Mg4ZnSeTe4 in Cm
functional: PBEsol+D4
remark: doubtful
hole conductivity effective mass (directional harmonic mean): 0.389 m_e

AlS in Cmcm, on the lattice of GaS
functional: r2SCAN+D3(BJ)
hole conductivity effective mass (directional harmonic mean): 0.630 m_e

wurtzite BeO
functional: MS1
hole conductivity effective mass (directional harmonic mean): 1.007 m_e

cubic LiHfRhGe in #216
functional: r²SCAN
hole conductivity effective mass (directional harmonic mean): 0.547 m_e
G_Hill: 69.80 GPa
VRH-averaged elastic modulus E: 181.7 GPa
c11: 204.1 GPa
c12: 126.8 GPa

skippenite (Bi2Se2Te), ε_[0001] = +3.6%, uniaxial
functional: rVV10
hole conductivity effective mass (directional harmonic mean): 0.246 m_e
strain energy: 3.780 meV/atom
uniaxial stress σ (positive in tension): 1.020 GPa

PbFCl-type BiOBr, ε_biax = -4.5% in the (001) plane
functional: mTASK
remark: doubtful
hole conductivity effective mass (directional harmonic mean): 1.355 m_e

trigonal Ba3SrPb2O6 in #164
functional: EV93
remark: doubtful
hole conductivity effective mass (directional harmonic mean): 6.104 m_e

orthorhombic N in #71
functional: rev-vdW-DF2
remark: doubtful
hole conductivity effective mass (directional harmonic mean): 6.145 m_e

monoclinic Li4Sr4As3P in #6, at a pressure of 1 GPa
functional: mBJ
hole conductivity effective mass (directional harmonic mean): 0.425 m_e

Mn4Si7 in P-4c2, -1.6% uniaxial strain along [001]
functional: HSE06
remark: doubtful
hole conductivity effective mass (directional harmonic mean): 1.871 m_e

trigonal Hg3Mg5S7Se in #156, ε_biax = -2% in the (0001) plane
functional: r²SCAN
hole conductivity effective mass (directional harmonic mean): 0.508 m_e
strain energy: 5.953 meV/atom
average of the two in-plane principal stresses (tension taken as positive): -1.950 GPa

WO3 in P-421m, -2.4% uniaxial strain along [001]
functional: HSE06
remark: doubtful
hole conductivity effective mass (directional harmonic mean): 1.603 m_e

orthorhombic SnHg3S4 in #25
functional: r²SCAN
hole conductivity effective mass (directional harmonic mean): 1.340 m_e

triclinic Be2AlGaSi2As6 in #1
functional: r²SCAN
hole conductivity effective mass (directional harmonic mean): 0.281 m_e

tetragonal GdAgOS in #129, lattice parameters set to GdAgOSe values
functional: PBEsol+U+SOC
hole conductivity effective mass (directional harmonic mean): 0.542 m_e
maximum local spin moment: 6.813 Bohr magnetons
max. abs. orbital moment on a single atom: 0.009 Bohr magnetons

rhombohedral Cd3Y2O6 in #160, lattice parameters set to Mg3Y2O6 values
functional: r²SCAN
hole conductivity effective mass (directional harmonic mean): 0.962 m_e

trigonal K2CaMnV2O8 in #164
functional: r²SCAN
remark: doubtful
hole conductivity effective mass (directional harmonic mean): 7.626 m_e

cubic Cs3AsS4 in #217
functional: v2-sregTM
hole conductivity effective mass (directional harmonic mean): 2.510 m_e

tetragonal TaF5 in #85, lattice parameters set to VF5 values
functional: optB88-vdW
remark: doubtful
hole conductivity effective mass (directional harmonic mean): 6.914 m_e

triclinic C24H20ClNO2S2 in #2
functional: mTASK
remark: doubtful
hole conductivity effective mass (directional harmonic mean): 7.748 m_e

orthorhombic Na2ZnBr4 in #65, +2% (001) biaxial strain, out-of-plane dimension fixed
functional: MGGAC
remark: doubtful
hole conductivity effective mass (directional harmonic mean): 1.364 m_e

cubic Cs6TeSO8F2 in #216, ε_biax = -1.5% in the (111) plane
functional: HSE06
remark: doubtful
hole conductivity effective mass (directional harmonic mean): 3.988 m_e

orthorhombic SrTaNO2 in #26, +2% strain along [010], no Poisson relaxation
functional: r²SCAN
remark: doubtful
hole conductivity effective mass (directional harmonic mean): 0.704 m_e

stannite CuMn2InSe4, ε_[110] = -1%, uniaxial
functional: PBEsol
remark: doubtful
hole conductivity effective mass (directional harmonic mean): 2.530 m_e